DFT results

According to scalar-relativistic MP2, a neutral V atom interacting with a neutral In atom in vacuum (lowest state found, impact parameter b = 0, vs. E<sub>cm</sub>) (remark: not checked against measurements) has an internuclear separation at closest approach for E = 3000 eV of 0.4226 Å.
According to scalar-relativistic r2SCAN, a neutral Mn atom interacting with a neutral Cs atom in vacuum (lowest state found, impact parameter b = 0, vs. E<sub>cm</sub>) (remark: not checked against measurements) has an internuclear separation at closest approach for E = 1000 eV of 0.620 Å and an internuclear separation at closest approach for E = 3000 eV of 0.4449 Å.
According to scalar-relativistic MP2, a neutral P atom interacting with a neutral Ar atom in vacuum (lowest state found, impact parameter b = 0, vs. E<sub>cm</sub>) (remark: not checked against measurements) has an internuclear separation at closest approach for E = 1000 eV of 0.4337 Å and an internuclear separation at closest approach for E = 3000 eV of 0.2696 Å.
At the scalar-relativistic LDA level, a neutral B atom interacting with a neutral P atom in vacuum (lowest state found, impact parameter b = 0, vs. E<sub>cm</sub>) (remark: not checked against measurements) shows an internuclear separation at closest approach for E = 1000 eV of 0.2751 Å and an internuclear separation at closest approach for E = 3000 eV of 0.1504 Å.
According to scalar-relativistic MP2, an isolated pair of neutral Se and Hf atoms (lowest electronic state found, head-on collision, by centre-of-mass energy) (remark: not checked against measurements) has an internuclear separation at closest approach for E = 1000 eV of 0.670 Å.
At the scalar-relativistic Hartree-Fock level, an isolated pair of neutral Ru and Lu atoms (lowest electronic state found, head-on collision, by centre-of-mass energy) (remark: not checked against measurements) shows an internuclear separation at closest approach for E = 3000 eV of 0.522 Å.
At the scalar-relativistic Hartree-Fock level, a neutral C atom interacting with a neutral Cs atom in vacuum (lowest state found, impact parameter b = 0, vs. E<sub>cm</sub>) (remark: not checked against measurements) shows an internuclear separation at closest approach for E = 1000 eV of 0.4425 Å and an internuclear separation at closest approach for E = 3000 eV of 0.2789 Å.
At the scalar-relativistic ωB97M-V level, a neutral Ca atom interacting with a neutral Br atom in vacuum (lowest state found, impact parameter b = 0, vs. E<sub>cm</sub>) (remark: not checked against measurements) shows an internuclear separation at closest approach for E = 1000 eV of 0.540 Å and an internuclear separation at closest approach for E = 3000 eV of 0.3713 Å.
At the scalar-relativistic CCSD(T) level, a neutral Zr atom interacting with a neutral Pd atom in vacuum (lowest state found, impact parameter b = 0, vs. E<sub>cm</sub>) (remark: not checked against measurements) shows an internuclear separation at closest approach for E = 1000 eV of 0.681 Å and an internuclear separation at closest approach for E = 3000 eV of 0.4812 Å.
At the scalar-relativistic ωB97M-V level, an isolated pair of neutral Ga and Rh atoms (lowest electronic state found, head-on collision, by centre-of-mass energy) (remark: not checked against measurements) shows an internuclear separation at closest approach for E = 1 eV of 1.736 Å, an internuclear separation at closest approach for E = 3 eV of 1.665 Å, an internuclear separation at closest approach for E = 10 eV of 1.520 Å, an internuclear separation at closest approach for E = 30 eV of 1.331 Å, an internuclear separation at closest approach for E = 100 eV of 1.085 Å and an internuclear separation at closest approach for E = 300 eV of 0.847 Å.
At the scalar-relativistic MP2 level, an isolated pair of neutral N and Xe atoms (lowest electronic state found, head-on collision, by centre-of-mass energy) (remark: not checked against measurements) shows an internuclear separation at closest approach for E = 1000 eV of 0.4604 Å and an internuclear separation at closest approach for E = 3000 eV of 0.294 Å.
At the scalar-relativistic LDA level, a neutral Pb atom interacting with a neutral Bi atom in vacuum (lowest state found, impact parameter b = 0, vs. E<sub>cm</sub>) (remark: not checked against measurements; lacks spin-orbit coupling, which matters here) shows an internuclear separation at closest approach for E = 1 eV of 2.080 Å, an internuclear separation at closest approach for E = 3 eV of 2.000 Å, an internuclear separation at closest approach for E = 10 eV of 1.832 Å, an internuclear separation at closest approach for E = 30 eV of 1.613 Å and an internuclear separation at closest approach for E = 100 eV of 1.339 Å.
According to scalar-relativistic Hartree-Fock, an isolated pair of neutral Tc and Tl atoms (lowest electronic state found, head-on collision, by centre-of-mass energy) (remark: not checked against measurements; lacks spin-orbit coupling, which matters here) has an internuclear separation at closest approach for E = 3 eV of 2.177 Å, an internuclear separation at closest approach for E = 10 eV of 1.870 Å, an internuclear separation at closest approach for E = 30 eV of 1.589 Å and an internuclear separation at closest approach for E = 100 eV of 1.261 Å.
At the scalar-relativistic Hartree-Fock level, an isolated pair of neutral Te and I atoms (lowest electronic state found, head-on collision, by centre-of-mass energy) (remark: not checked against measurements) shows an internuclear separation at closest approach for E = 1000 eV of 0.751 Å and an internuclear separation at closest approach for E = 3000 eV of 0.537 Å.
According to scalar-relativistic CCSD(T), a neutral Al atom interacting with a neutral Cu atom in vacuum (lowest state found, impact parameter b = 0, vs. E<sub>cm</sub>) (remark: not checked against measurements) has an internuclear separation at closest approach for E = 1000 eV of 0.4518 Å and an internuclear separation at closest approach for E = 3000 eV of 0.2995 Å.
According to scalar-relativistic PBE0, a neutral Ga atom interacting with a neutral Xe atom in vacuum (lowest state found, impact parameter b = 0, vs. E<sub>cm</sub>) (remark: not checked against measurements) has an internuclear separation at closest approach for E = 1 eV of 2.480 Å, an internuclear separation at closest approach for E = 3 eV of 2.162 Å, an internuclear separation at closest approach for E = 10 eV of 1.802 Å, an internuclear separation at closest approach for E = 30 eV of 1.483 Å, an internuclear separation at closest approach for E = 100 eV of 1.154 Å and an internuclear separation at closest approach for E = 300 eV of 0.900 Å.
According to scalar-relativistic PBE0, a neutral Rb atom interacting with a neutral Os atom in vacuum (lowest state found, impact parameter b = 0, vs. E<sub>cm</sub>) (remark: not checked against measurements; lacks spin-orbit coupling, which matters here) has an internuclear separation at closest approach for E = 1 eV of 2.115 Å, an internuclear separation at closest approach for E = 3 eV of 1.937 Å, an internuclear separation at closest approach for E = 10 eV of 1.683 Å, an internuclear separation at closest approach for E = 30 eV of 1.452 Å and an internuclear separation at closest approach for E = 100 eV of 1.180 Å.
At the scalar-relativistic MP2 level, a neutral Co atom interacting with a neutral Rh atom in vacuum (lowest state found, impact parameter b = 0, vs. E<sub>cm</sub>) (remark: not checked against measurements; less sure, as one determinant describes the pair poorly; far from CCSD(T), as second order isn't enough) shows an internuclear separation at closest approach for E = 1 eV of 1.572 Å, an internuclear separation at closest approach for E = 3 eV of 1.517 Å, an internuclear separation at closest approach for E = 10 eV of 1.398 Å and an internuclear separation at closest approach for E = 30 eV of 1.232 Å.
According to scalar-relativistic LDA, an isolated pair of neutral Al and In atoms (lowest electronic state found, head-on collision, by centre-of-mass energy) (remark: not checked against measurements) has an internuclear separation at closest approach for E = 1 eV of 1.915 Å, an internuclear separation at closest approach for E = 3 eV of 1.791 Å, an internuclear separation at closest approach for E = 10 eV of 1.558 Å, an internuclear separation at closest approach for E = 30 eV of 1.290 Å, an internuclear separation at closest approach for E = 100 eV of 1.010 Å and an internuclear separation at closest approach for E = 300 eV of 0.777 Å.
According to scalar-relativistic PBE0, a neutral Cr atom interacting with a neutral Br atom in vacuum (lowest state found, impact parameter b = 0, vs. E<sub>cm</sub>) (remark: not checked against measurements) has an internuclear separation at closest approach for E = 1 eV of 1.760 Å, an internuclear separation at closest approach for E = 3 eV of 1.685 Å, an internuclear separation at closest approach for E = 10 eV of 1.523 Å, an internuclear separation at closest approach for E = 30 eV of 1.304 Å, an internuclear separation at closest approach for E = 100 eV of 1.032 Å and an internuclear separation at closest approach for E = 300 eV of 0.796 Å.
According to scalar-relativistic r2SCAN, a neutral Al atom interacting with a neutral Ag atom in vacuum (lowest state found, impact parameter b = 0, vs. E<sub>cm</sub>) (remark: not checked against measurements) has an internuclear separation at closest approach for E = 1000 eV of 0.525 Å and an internuclear separation at closest approach for E = 3000 eV of 0.3544 Å.
At the scalar-relativistic Hartree-Fock level, a neutral Se atom interacting with a neutral Rh atom in vacuum (lowest state found, impact parameter b = 0, vs. E<sub>cm</sub>) (remark: not checked against measurements) shows an internuclear separation at closest approach for E = 1000 eV of 0.637 Å and an internuclear separation at closest approach for E = 3000 eV of 0.4596 Å.
At the scalar-relativistic PBE0 level, a neutral F atom interacting with a neutral Rb atom in vacuum (lowest state found, impact parameter b = 0, vs. E<sub>cm</sub>) (remark: not checked against measurements) shows an internuclear separation at closest approach for E = 1000 eV of 0.4396 Å and an internuclear separation at closest approach for E = 3000 eV of 0.2869 Å.
According to scalar-relativistic PBE0, a neutral Os atom interacting with a neutral Pt atom in vacuum (lowest state found, impact parameter b = 0, vs. E<sub>cm</sub>) (remark: not checked against measurements; lacks spin-orbit coupling, which matters here) has an internuclear separation at closest approach for E = 1 eV of 1.845 Å, an internuclear separation at closest approach for E = 3 eV of 1.783 Å, an internuclear separation at closest approach for E = 10 eV of 1.644 Å, an internuclear separation at closest approach for E = 30 eV of 1.459 Å, an internuclear separation at closest approach for E = 100 eV of 1.228 Å and an internuclear separation at closest approach for E = 300 eV of 1.007 Å.
According to scalar-relativistic LDA, a neutral Mn atom interacting with a neutral Re atom in vacuum (lowest state found, impact parameter b = 0, vs. E<sub>cm</sub>) (remark: not checked against measurements; lacks spin-orbit coupling, which matters here) has an internuclear separation at closest approach for E = 1 eV of 1.530 Å, an internuclear separation at closest approach for E = 3 eV of 1.484 Å, an internuclear separation at closest approach for E = 10 eV of 1.382 Å, an internuclear separation at closest approach for E = 30 eV of 1.237 Å and an internuclear separation at closest approach for E = 100 eV of 1.037 Å.
According to scalar-relativistic MP2, a neutral Co atom interacting with a neutral Bi atom in vacuum (lowest state found, impact parameter b = 0, vs. E<sub>cm</sub>) (remark: not checked against measurements; lacks spin-orbit coupling, which matters here; less sure, as one determinant describes the pair poorly; far from CCSD(T), as second order isn't enough) has an internuclear separation at closest approach for E = 30 eV of 1.399 Å.
At the scalar-relativistic r2SCAN level, a neutral Ga atom interacting with a neutral Au atom in vacuum (lowest state found, impact parameter b = 0, vs. E<sub>cm</sub>) (remark: not checked against measurements) shows an internuclear separation at closest approach for E = 1 eV of 1.802 Å, an internuclear separation at closest approach for E = 3 eV of 1.732 Å, an internuclear separation at closest approach for E = 10 eV of 1.587 Å, an internuclear separation at closest approach for E = 30 eV of 1.393 Å, an internuclear separation at closest approach for E = 100 eV of 1.145 Å and an internuclear separation at closest approach for E = 300 eV of 0.907 Å.
At the scalar-relativistic ωB97M-V level, a neutral As atom interacting with a neutral Ba atom in vacuum (lowest state found, impact parameter b = 0, vs. E<sub>cm</sub>) (remark: not checked against measurements) shows an internuclear separation at closest approach for E = 1 eV of 2.123 Å, an internuclear separation at closest approach for E = 3 eV of 2.000 Å, an internuclear separation at closest approach for E = 10 eV of 1.775 Å, an internuclear separation at closest approach for E = 30 eV of 1.513 Å, an internuclear separation at closest approach for E = 100 eV of 1.203 Å and an internuclear separation at closest approach for E = 300 eV of 0.926 Å.
According to scalar-relativistic MP2, a neutral Ne atom interacting with a neutral P atom in vacuum (lowest state found, impact parameter b = 0, vs. E<sub>cm</sub>) (remark: not checked against measurements) has an internuclear separation at closest approach for E = 1 eV of 2.165 Å, an internuclear separation at closest approach for E = 3 eV of 1.799 Å, an internuclear separation at closest approach for E = 10 eV of 1.293 Å, an internuclear separation at closest approach for E = 30 eV of 1.016 Å, an internuclear separation at closest approach for E = 100 eV of 0.774 Å and an internuclear separation at closest approach for E = 300 eV of 0.572 Å.
At the scalar-relativistic ωB97M-V level, an isolated pair of neutral Sb and La atoms (lowest electronic state found, head-on collision, by centre-of-mass energy) (remark: not checked against measurements) shows an internuclear separation at closest approach for E = 1000 eV of 0.744 Å and an internuclear separation at closest approach for E = 3000 eV of 0.535 Å.
According to scalar-relativistic ωB97M-V, a neutral Cr atom interacting with a neutral Te atom in vacuum (lowest state found, impact parameter b = 0, vs. E<sub>cm</sub>) (remark: not checked against measurements) has an internuclear separation at closest approach for E = 1 eV of 1.935 Å, an internuclear separation at closest approach for E = 3 eV of 1.841 Å, an internuclear separation at closest approach for E = 10 eV of 1.652 Å, an internuclear separation at closest approach for E = 30 eV of 1.414 Å, an internuclear separation at closest approach for E = 100 eV of 1.128 Å and an internuclear separation at closest approach for E = 300 eV of 0.865 Å.
According to scalar-relativistic r2SCAN, a neutral Ti atom interacting with a neutral As atom in vacuum (lowest state found, impact parameter b = 0, vs. E<sub>cm</sub>) (remark: not checked against measurements; r2SCAN's free Ti atom has a configuration that isn't the lowest in CCSD(T)) has an internuclear separation at closest approach for E = 1 eV of 1.754 Å, an internuclear separation at closest approach for E = 3 eV of 1.676 Å, an internuclear separation at closest approach for E = 10 eV of 1.504 Å, an internuclear separation at closest approach for E = 30 eV of 1.282 Å and an internuclear separation at closest approach for E = 100 eV of 1.016 Å.